Simulation summary

formula; symmetry; functional; remark; E_f [eV atom⁻¹]
Nb2CrMo; P4/mmm; HSE06 hybrid DFT; doubtful: it includes the strain energy of another functional's geometry; 0.24